{"compound": "SrFeIrSe6", "space_group": "P312", "method": "GGA-PBEsol", "lowest optical phonon at the zone centre (negative if imaginary) [cm⁻¹]": -45.54}
{"compound": "tetragonal HfMoSn", "space_group": "I4mm, No. 107", "method": "HSE", "volume [Å³ per atom]": 19.1}